With DFT (r2SCAN), we obtain for a Zr_Ca center in calcium cobalt phosphide CaCo4P2 (P42/mnm, tetragonal) (1 in 4) a lattice parameter a of 6.984 Å, a c of 3.475 Å, an average nearest-neighbor distance at the 20-coordinate dopant site of 2.990 Å and a volume change per atom of -1.214 %.
Calculations on a Cu_Ni center in Heusler Rh2NiSn (1 in 8) with DFT (r2SCAN) yield a lattice parameter a of 6.149 Å, an average nearest-neighbor distance at the 8-coordinate dopant site of 2.690 Å and a volume change per atom of 0.456 %.
With DFT (r2SCAN), we obtain for Zn7S6Se (R3m, rhombohedral) a lattice parameter a of 3.836 Å and a c of 65.98 Å.
With DFT (r2SCAN), we obtain for a Bi_Te center (site 1 of 2) in Pb5S2Te3 (C2/m, monoclinic) (1 in 9) a lattice parameter a of 7.760 Å, a b-axis length of 4.434 Å, a c of 18.47 Å, an average nearest-neighbor distance at the 6-coordinate dopant site of 3.223 Å and a volume change per atom of 0.376 %.
With DFT (r2SCAN), we obtain for O substituting for N (site 2 of 2) in Al8C3N4 (R-3m) (1 in 12) a lattice parameter a of 3.216 Å, a c of 55.37 Å, an average nearest-neighbor distance at the 4-coordinate dopant site of 2.012 Å and a volume change per atom of 0.194 %.
With DFT (r2SCAN), we obtain for intermetallic Zr3Au2In (P4/mmm, tetragonal) a lattice parameter a of 3.129 Å, a c of 12.45 Å, a crystallographic density Dx of 10.66 g/cc, a mean nearest-neighbour (NN) spacing of 3.001 Å and a minimum interatomic distance of 2.972 Å.
With DFT (PBEsol), we obtain for a C_O center (site 3 of 8) in SiO2 (P1, triclinic) (1 in 32) a lattice parameter a of 4.970 Å, a b-axis length of 7.135 Å, a c of 7.147 Å, an average nearest-neighbor distance at the 2-coordinate dopant site of 1.804 Å and a volume change per atom of 1.147 %.
Calculations on the iridium nickel silicide IrNi3Si2 (Pmc21, orthorhombic) with DFT (r2SCAN) yield a lattice parameter a of 3.640 Å, a b-axis length of 6.915 Å and a c of 5.511 Å.
Calculations on As substituting for Sn in Ba2SnBiO6 (Fm-3m) (1 in 4) with DFT (r2SCAN) yield a lattice parameter a of 8.480 Å, an average nearest-neighbor distance at the 6-coordinate dopant site of 1.886 Å and a volume change per atom of -1.159 %.
With DFT (r2SCAN), we obtain for Hg substituting for Cu in Cu2ZnSiS4 (Pmn21) (1 in 8) a lattice parameter a of 7.284 Å, a b-axis length of 6.570 Å, a c of 6.177 Å and a volume change per atom of 3.113 %.
Calculations on Zr3Rh2PdAl3 (P-62m) with DFT (r2SCAN) yield a lattice parameter a of 7.141 Å, a c of 3.531 Å, a crystallographic density Dx of 7.100 g/cc, a mean nearest-neighbour (NN) spacing of 2.660 Å and a minimum interatomic distance of 2.547 Å.
With DFT (r2SCAN), we obtain for Pb substituting for In in InGa3As4 (P3m1) (1 in 4) a lattice parameter a of 4.091 Å, a c of 13.53 Å, an average nearest-neighbor distance at the 4-coordinate dopant site of 2.714 Å and a volume change per atom of 1.489 %.
With DFT (r2SCAN), we obtain for a Ge_Ni center (next to 8 Fe and 4 Mn) in intermetallic Mn3Fe6PdNi2 (P4mm, tetragonal) (1 in 8) a lattice parameter a of 3.670 Å, a c of 11.36 Å, an average nearest-neighbor distance at the 12-coordinate dopant site of 2.654 Å and a volume change per atom of 0.572 %.
With DFT (r2SCAN), we obtain for the titanium vanadium silicide Ti7VSi8 (Pmmm, orthorhombic) a lattice parameter a of 4.166 Å, a b-axis length of 7.174 Å and a c of 7.587 Å.
With DFT (r2SCAN), we obtain for In substituting for Pd in Co3Pd2 (P63/mmc) (25% In) a lattice parameter a of 2.701 Å, an average nearest-neighbor distance at the 12-coordinate dopant site of 2.753 Å and a volume change per atom of 5.091 %.
Calculations on the silver oxide Ag3O (P-31m, trigonal) with DFT (r2SCAN) yield a lattice parameter a of 5.322 Å and a c of 4.970 Å. In the lab, it shows a = 5.32, c = 4.95 Å.
Calculations on the zinc indium tin oxide ZnIn2SnO6 (R3, rhombohedral) with DFT (r2SCAN) yield a lattice parameter a of 5.398 Å and a c of 14.32 Å.
With DFT (r2SCAN), we obtain for a Ru_Cu center in stannite Cu2CdGeSe4 (I-42m, tetragonal) (6.25% Ru) a lattice parameter a of 5.781 Å, a c of 11.12 Å, an average nearest-neighbor distance at the 4-coordinate dopant site of 2.474 Å and a volume change per atom of 0.582 %.
Calculations on an Al_In center (12-fold site) in intermetallic YAgIn5 (P4/mmm, tetragonal) (5% Al) with DFT (r2SCAN) yield a lattice parameter a of 4.799 Å, a c of 7.390 Å, an average nearest-neighbor distance at the 12-coordinate dopant site of 3.225 Å and a volume change per atom of -1.036 %.
Calculations on an In_Sb center in gold antimonide AuSb (Pnma, orthorhombic) (1 in 16) with DFT (PBEsol) yield a lattice parameter a of 8.224 Å, a b-axis length of 3.792 Å, a c of 5.587 Å, an average nearest-neighbor distance at the 6-coordinate dopant site of 2.870 Å and a volume change per atom of -0.287 %.
Calculations on an In_Nb center in monoclinic AlNbO4 (1 in 6) with DFT (r2SCAN) yield a lattice parameter a of 12.17 Å, a b-axis length of 3.783 Å, a c of 6.553 Å, an average nearest-neighbor distance at the 6-coordinate dopant site of 2.145 Å and a volume change per atom of 1.838 %.
Calculations on a Ge_Ga center in chalcopyrite CuGaTe2 (I-42d, tetragonal) (1 in 8) with DFT (r2SCAN) yield a lattice parameter a of 6.051 Å, a c of 12.05 Å, an average nearest-neighbor distance at the 4-coordinate dopant site of 2.758 Å and a volume change per atom of 0.887 %.
Calculations on a S_Se center (next to 1 Pd and 3 Rh) in rhodium palladium selenide Rh5PdSe8 (F222, orthorhombic) (1 in 16) with DFT (PBEsol) yield a lattice parameter a of 10.11 Å, a b-axis length of 10.29 Å, a c of 10.30 Å, an average nearest-neighbor distance at the 4-coordinate dopant site of 2.337 Å and a volume change per atom of -0.909 %.
Calculations on BiSF (Pnma) with rVV10 yield a lattice parameter a of 6.776 Å, a b-axis length of 3.981 Å, a c of 8.685 Å, a crystallographic density Dx of 7.372 g/cc, a mean nearest-neighbour (NN) spacing of 2.542 Å and an average interlayer spacing of 4.342 Å.